Task: estimate the r²SCAN+rVV10 result for InMe3 adsorbed on GaAs(100)-(2×2), ending in As-S pairs (non-dissociative adsorption, θ = 0.78 nm⁻²) (remark: at best metastable, as a reacted form is lower in r2SCAN+rVV10).
Answer: shortest adsorbate–surface In–S distance 2.85 Å and largest-magnitude change in In-C bond length on adsorption (signed) 0.024 Å